Computed values

Q: What does HSE06 on r²SCAN geometries give for a Ga atom (bonded to 4 O at 1.82 to 1.89 Å) (the 2nd highest in coupling of 3 such) in low-density amorphous InGaZnO4 (5.24 g/cm³) (quenched sample no. 7, free of defects) (remark: such values missed their lab check; a learned potential made the glass)?
A: The quadrupole coupling C_Q of ⁷¹Ga is 20.1 MHz.